Computed values

Q: What does a mean-field microkinetic model on rev-vdW-DF2 (worse than guessing on published processes) give for thermal ALD of PtSi on Si-terminated PtSi(011) (axes b < a < c) from PtF6, then Si2H6 (doses: 10 Pa for 2 s then 100 Pa for 10 s, with 5 s purges) (remark: this model missed its lab check; some by-products' volatility is assumed; saturation is unsure, as dense layers rebuild the surface; by-products leave only because the model's crowding weakens their binding; self-limited growth; the amount may depend on the film's assumed reach)?
A: The net Pt growth per cycle (200 °C) is 3.4 atoms/nm², the net Si growth per cycle (200 °C) is 3.4 atoms/nm², the net Pt growth per cycle (300 °C) is 7.9 atoms/nm², the net Si growth per cycle (300 °C) is 7.9 atoms/nm², the net Pt growth per cycle (400 °C) is 9.6 atoms/nm² and the net Si growth per cycle (400 °C) is 9.6 atoms/nm².